First-principles data

rev-vdW-DF2 predicts that the band of the umbrella of CH3 bonded to Al (2 modes per cell) at the reacting site after the step O-SiMe3* + AlMe3 → O-AlMe2* + SiMe4 (earlier: SiMe3(NMe2) binds at O-H and loses NMe2 as HNMe2) on low-cristobalite SiO<sub>2</sub>(101) (single-silanol coverage: 4.9 nm⁻²) (1.6 nm² supercell) (remark: such values missed their lab check in r2SCAN+rVV10; the product may have lower forms) has an intensity-weighted centroid of the harmonic frequencies of 1184 cm-1.